Computed values

rev-vdW-DF2 run on decomposition of adsorbed SiFI3 to adsorbed SiFI2 and adsorbed I on the silicon-terminated (10-11) face of hexagonal MoSi2 (remark: not checked against measurements; an adsorbate has partly split; the surface itself rearranges) finished: reaction energy (each species adsorbed separately) = -1.45 eV
optB88-vdW//rev-vdW-DF2 run on CH3CHCH adsorbed on the Al-terminated Al3Ti(110) surface (remark: the same calculation in rev-vdW-DF2 missed its lab check) finished: formation energy (against CH4(g) and H2(g)) = 2.60 eV